r²SCAN molecular dynamics predicts that a recoiling P atom in GaP (F-43m) (bonded to 4 Ga, 144-atom cell at 0 K, kicked along [0.75 0.4 1], 54° from pointing at a bonded neighbour, on a line that passes 1.3 Å from the P atom 3.6 Å ahead, one trajectory after a recoil of 14.3 eV) has an excess potential energy over the defect-free crystal at t = 434.44 fs of 10.27 eV and an excess potential energy over the defect-free crystal at t = 653.79 fs of 7.01 eV.
r2SCAN meta-GGA gives a recoiling Si atom in Si2N2O (sinoite structure, axes c < b < a, bonded to 3 N and 1 O, 200-atom cell at 0 K, kicked about 3° off [010], 31° from pointing at a bonded neighbour, on a line that passes 0.9 Å from the N atom 1.5 Å ahead, one trajectory after a recoil of 51.4 eV) (remark: not checked against measurements) a trajectory's peak potential energy above that of the defect-free crystal of 39.16 eV.